Calculated properties

crystal & space group & method & computed min. direct gap [eV] \\
\hline
Br$_{5}$GaNa$_{4}$ & C2/m & GW (G₀W₀@r²SCAN) & 5.509 \\
BaS6 & C2/c & HSE06 & 1.824 \\